Computed values

Q: What does GGA-PBEsol give for the (100) surface plane of CaIrFeGe2 [I-4m2] (slab thickness = 6.1 Å)?
A: The electronic density of states near the Fermi level (within about 0.2 eV) is 0.680 states/eV per atom, the electron spin polarization in an energy window around EF is -29.53 % and the maximum local spin moment is 2.270 μB.

Task: estimate the GGA-PBEsol result for GaB4As5 [Imm2].
Answer: formation enthalpy 0.02 eV per atom

Task: estimate the r2SCAN+SOC result for WMo2Ru3 [P-6m2].
Answer: volume per atom 14.6 Å³/atom

Task: estimate the WC result for the (100) surface of Cu2InAlS4 [I-42m] (10.8 Å film) (remark: doubtful: it includes the strain energy of another functional's geometry).
Answer: surface energy σ 0.93 J/m²

Q: What does GGA-PBEsol give for the neutral Y_{Sn} defect (12-fold site) in Y2Sn3Sb [I4_1/amd] (supercell size: 24 atoms)?
A: The electronic density of states near the Fermi level (within about 0.4 eV) is 0.487 states/eV per atom.

Q: What does LDA give for a two-dimensional structure of BiSbTe3 [R3m] (2-layer)?
A: The E_vac − E_VBM is 5.16 eV.

Q: What does GGA-PBEsol give for the Fe_{V} defect in LuVO4 [C2/c] (substituted fraction x = 1/4)?
A: The total spin magnetic moment of the cell is 3 μB and the maximum local spin moment is 2.008 μB.

Task: estimate the HSE result for the (10-11) surface plane of hexagonal La2O3 [P-3m1] (slab thickness = 11.8 Å).
Answer: E_vac − E_VBM 2.83 eV